DFT results

| Crystal | Space group | Theory | Calculated bandgap energy [eV] |
|---|---|---|---|
| orthorhombic Al4Cu2CoIr | Cmm2 | DFT-r2SCAN | 0.00 |